DFT results

At the DD-RSH-CAM level, zinc-blende aluminum nitride shows a computed widest DOS gap near the Fermi level EF of 5.598 eV and a computed highest occupied to lowest unoccupied eigenvalue gap of 5.598 eV. When it is measured, the band gap is 5.34 eV (zinc blende, indirect).
At the r2SCAN+D3(BJ) level, a neutral missing tungsten atom (site 4 of 4) in tantalum tungsten molybdenum nitride (TaW4MoN6) (No. 156) (48-atom cell) shows an electronic density of states near the Fermi level (within about 0.4 eV) of 0.543 states/eV per atom.
At the LDA level, a neutral Pb vacancy (site 2 of 2) in Pb6S2SeTe3 (C2/m) (36-atom cell, from the pure elements) (remark: doubtful: it includes the strain energy of another functional's geometry) shows a defect formation enthalpy ΔHf of 2.02 eV.
According to PBEsol, Zr3VCo2 (Fmm2) has an electronic density of states near the Fermi level (within about 0.4 eV) of 1.303 states/eV per atom.
At the PBEsol level, neutral cobalt on the nitrogen site in CoK2N6NaO12 (No. 202) (44-atom cell, from the pure elements) shows a defect formation enthalpy ΔHf of 1.61 eV.
According to OFR2, an antimony atom occupying a silicon lattice site (site 3 of 3) in calcium gold silicide (Ca4Au5Si3) (No. 8) (1 in 9) has an electronic density of states near the Fermi level (within about 0.4 eV) of 0.330 states/eV per atom.
At the HSEsol level, alpha-CV2(110) surface (10.6 Å film) (remark: doubtful: it includes the strain energy of another functional's geometry) shows a surface formation energy of 3.64 J m⁻².
At the PBEsol level, a (11-20) slab of Hf-Pd-Ni-Al compound Hf2PdNi3Al2 (No. 156) (10.2 Å film) shows a surface formation energy of 2.20 J m⁻².